DFT results

## Ti_Si substitutional defect at the (131) twin boundary in C54-type TiSi2, substituting on the most open Si site, one antisite atom per 0.73 nm², with a the shortest axis and c the longest
r2SCAN results
remark: not checked against measurements
solute segregation energy, referenced to a substitutional site in bulk TiSi2 (negative values favour segregation): -0.54 eV